Computed values

Crystal  System  Functional  Remark  Result
amorphous InGaZnO4 with a low mass density of 4.75 g cm⁻³  Ga atom (bonded to 4 O; 3.25 Å from the defect) at an O vacancy holding one H (charge +1; as H on metal; the missing O was bonded to 3 In; nearest metals In at 2.0 Å, In at 2.2 Å, In at 2.3 Å, Ga at 3.2 Å and Zn at 3.6 Å)  HSE06 on r2SCAN geometries  such values missed their lab check; a learned potential made the glass  quadrupole coupling C_Q of ⁷¹Ga 18.6 MHz
amorphous Ga2O3  Ga atom (with a share of the trapped electrons; neighbours O at 1.90, 1.94 and 1.99 Å; nearest metal Ga at 2.46 Å; 1.87 Å from the defect) at an O vacancy (charge 0; the missing O was bonded to 3 Ga; nearest metals Ga at 1.7 Å, Ga at 1.9 Å, Ga at 3.1 Å, Ga at 3.2 Å and Ga at 3.7 Å)  LAK on r2SCAN geometries  such values missed their lab check; a learned potential made the glass; includes a lasting rearrangement of the glass; the sign means little, as η is near 1  quadrupole coupling C_Q of ⁷¹Ga -27.7 MHz; field-gradient asymmetry η 0.99
amorphous In-Ga-Zn-O (In:Ga:Zn = 1:3:2)  Ga atom (bonded to 4 O; 3.62 Å from the defect) at an O vacancy (charge +2; the missing O was bonded to 2 In and 1 Ga; nearest metals Ga at 2.0 Å, Ga at 2.4 Å, In at 2.4 Å, In at 3.0 Å and Ga at 3.0 Å)  HSE06 on r2SCAN geometries  such values missed their lab check; a learned potential made the glass; includes a lasting rearrangement of the glass  quadrupole coupling C_Q of ⁷¹Ga -13.6 MHz